* monoclinic In4Bi (space group C2/m), (001) slab, 16.5 Å film: HSE12s (remark: doubtful: it includes the strain energy of another functional's geometry) surface formation energy 0.37 J m⁻²